First-principles data

r2SCAN+rVV10 predicts that Mg-substituted ZnO in the layered hexagonal phase, kept flat, with Mg at 33.3% cation-site occupancy (in-plane lattice fixed to that of wurtzite (0001) at -1% biaxial strain, one Zn$_{32}$Mg$_{16}$O$_{48}$ special quasirandom structure) has an effective coordination number of Zn of 3.3, a mean bond length of Zn of 1.895 Å, an effective coordination number of Mg of 3.9, a mean bond length of Mg of 1.926 Å, an effective coordination number of O of 3.5 and a mean bond length of O of 1.905 Å.